Calculated properties

Q: What does MS-B86bl give for the (0001) facet of FeCu2Al4 [R-3m, rhombohedral] (13.2 Å slab)?
A: The net spin moment is 0.12 μ_B/atom.

Task: estimate the r2SCAN+rVV10 result for the (100) facet of BaMnPF [P4/nmm, tetragonal] (7.9 Å slab).
Answer: net spin moment 0.98 μ_B/atom

Task: estimate the r2SCAN+rVV10 result for the (110) facet of CoNiCu3 [I4mm, tetragonal] (7.0 Å slab).
Answer: net spin moment 0.52 μ_B/atom

Q: What does r²SCAN give for the (110) surface of MnFe2Ni2 [P4/mmm] (3.5 Å film)?
A: The net spin moment is 2.39 μ_B/atom.